Simulation summary

InAlSSe (P3m1) | PBE+D3(BJ) | lattice constant a: 3.783 Å | c lattice constant: 16.17 Å | ρ: 4.191 g cm⁻³ | average nearest-neighbor distance: 2.493 Å | mean interatomic distance between aluminum and its 4 nearest neighbouring atoms: 2.478 Å
rutile titanium dioxide, P atom occupying an O lattice site, substituted fraction x = 1/16 | DFT-r2SCAN | lattice constant a: 4.810 Å | c lattice constant: 2.961 Å | average distance from the dopant site to its 3 nearest neighbors: 2.389 Å | change in cell volume per atom: 9.265 %
NbC (P63/mmc) | DFT-PBE | lattice constant a: 3.118 Å | c lattice constant: 5.346 Å | ρ: 7.740 g cm⁻³ | average nearest-neighbor distance: 2.242 Å | shortest interatomic distance: 2.242 Å; vs experiment: NbC (cubic, Fm-3m): density = 7.82 g/cm³ (theoretical (fully dense))
HfNb2Mo3N6 (P-6m2) | DFT-r2SCAN | lattice constant a: 2.951 Å | c lattice constant: 16.69 Å
NiAgIn (P3m1) | DFT-r2SCAN | lattice constant a: 4.460 Å | c lattice constant: 5.579 Å | ρ: 9.724 g cm⁻³ | average nearest-neighbor distance: 2.688 Å | shortest interatomic distance: 2.665 Å
AlCo (P-6m2) | DFT-PBEsol | lattice constant a: 2.704 Å | c lattice constant: 3.755 Å | ρ: 5.999 g cm⁻³ | average nearest-neighbor distance: 2.442 Å | shortest interatomic distance: 2.442 Å; vs experiment: AlCo (Pm-3m): density = 6.04 g/cm³ (given as specific gravity)
Na2SrCdSb2 (Pmc21) | DFT-PBEsol | lattice constant a: 4.747 Å | cell length b: 9.080 Å | c lattice constant: 8.002 Å | ρ: 4.714 g cm⁻³ | average nearest-neighbor distance: 3.069 Å | mean interatomic distance between strontium and its 16 nearest neighbouring atoms: 3.714 Å
wurtzite H4NF, O atom occupying a F lattice site, dopant: O, 12.5% | DFT (LDA) | lattice constant a: 4.349 Å | c lattice constant: 6.976 Å | average distance from the dopant site to its 4 nearest neighbors: 1.537 Å | change in cell volume per atom: -0.659 %
InAlN2 (Cm), Si atom occupying an Al lattice site (site 2 of 3), dopant: Si, 11.1% | DFT-r2SCAN | lattice constant a: 12.16 Å | cell length b: 3.291 Å | c lattice constant: 7.963 Å | average distance from the dopant site to its 4 nearest neighbors: 1.798 Å | change in cell volume per atom: -0.174 %
WMoSe2Te2 (P-6m2), Bi atom occupying a Te lattice site, substituted fraction x = 1/8 | rev-vdW-DF2 | lattice constant a: 3.390 Å | c lattice constant: 13.78 Å | average distance from the dopant site to its 3 nearest neighbors: 2.881 Å | change in cell volume per atom: -0.086 %
CuPt-ordered InGaSb2 (R3m) | DFT (LDA) | lattice constant a: 4.426 Å | c lattice constant: 21.75 Å | ρ: 5.780 g cm⁻³ | average nearest-neighbor distance: 2.670 Å | shortest interatomic distance: 2.623 Å
Al2O3 (R3m) | DFT-r2SCAN | lattice constant a: 3.003 Å | c lattice constant: 17.34 Å | ρ: 3.751 g cm⁻³ | average nearest-neighbor distance: 1.864 Å | shortest interatomic distance: 1.734 Å; vs experiment: Al2O3 (sapphire, R-3c): density = 3.98 g/cm³ (293 K)